DFT-LDA run on tetragonal (P42/nmc) ZrO2 with Y on 6.25% of the cation sites, Ge on 3.12% of the cation sites and compensating vacancies on 1.56% of the O sites, stress-free, one quasi-random Zr29Y2GeO63 cell (remark: not checked against measurements) finished: one third of the trace of the optical dielectric tensor = 5.45
DFT (PBEsol) run on tetragonal (P42/nmc) phase of HfO2 doped with Cr on 12.5% of cation sites, with 3.12% of the O sites vacant for charge compensation, zero stress, one Hf28Cr4O62 special quasirandom structure (SQS) (remark: not checked against measurements; the tetragonal cell is distorted, and is tetragonal only on average; the gap is narrow, which makes responses unsure) finished: one third of the trace of the optical dielectric tensor = 5.42